{"compound": "gas-phase reaction SiCl3(CH2CH2CH3) + SiH(OSiH3)3 → Si(OSiH3)3(SiCl2(CH2CH2CH3)) + HCl", "system": "second reactant: a molecular model of a hydride; surface modeled: silica", "method": "transition-state theory with Eckart tunneling on PBE0-D3(BJ)//ωB97X-D3(BJ)", "remark": "not checked against measurements", "log10(k∞/cm³ molecule⁻¹ s⁻¹) at 100 °C": -46.4, "log10(k∞/cm³ molecule⁻¹ s⁻¹) at 200 °C": -40.0, "log10(k∞/cm³ molecule⁻¹ s⁻¹) at 300 °C": -35.7, "log10(k∞/cm³ molecule⁻¹ s⁻¹) at 400 °C": -32.7}
{"compound": "gas-phase reaction WOCl₄ + CH₃OH → WO(CH₃O)Cl₃ + HCl", "method": "transition-state theory with Eckart tunneling on PW6B95-D3(BJ)//ωB97X-D3(BJ)", "remark": "the same calculation in ωB97M-V missed its lab check on rates", "log10(k∞/cm³ molecule⁻¹ s⁻¹) at 100 °C": -14.7, "log10(k∞/cm³ molecule⁻¹ s⁻¹) at 200 °C": -14.5, "log10(k∞/cm³ molecule⁻¹ s⁻¹) at 300 °C": -14.4, "log10(k∞/cm³ molecule⁻¹ s⁻¹) at 400 °C": -14.3}
{"compound": "gas-phase reaction AlCl₃ + HI → AlCl₂I + HCl", "method": "transition-state theory with Eckart tunneling on CCSD(T)//ωB97X-D3(BJ)", "remark": "the same calculation in ωB97M-V missed its lab check on rates; its basis overbinds saddles with such heavy atoms, so the barrier is probably too low", "log10(k∞/cm³ molecule⁻¹ s⁻¹) at 100 °C": -14.0, "log10(k∞/cm³ molecule⁻¹ s⁻¹) at 200 °C": -13.7, "log10(k∞/cm³ molecule⁻¹ s⁻¹) at 300 °C": -13.6, "log10(k∞/cm³ molecule⁻¹ s⁻¹) at 400 °C": -13.4}
{"compound": "gas-phase reaction SnCl₄ + CH₃OH → Sn(CH₃O)Cl₃ + HCl", "method": "transition-state theory with Eckart tunneling on r²SCAN-D4//ωB97X-D3(BJ)", "remark": "the same calculation in ωB97M-V missed its lab check on rates", "log10(k∞/cm³ molecule⁻¹ s⁻¹) at 100 °C": -18.6, "log10(k∞/cm³ molecule⁻¹ s⁻¹) at 200 °C": -17.5, "log10(k∞/cm³ molecule⁻¹ s⁻¹) at 300 °C": -16.8, "log10(k∞/cm³ molecule⁻¹ s⁻¹) at 400 °C": -16.3}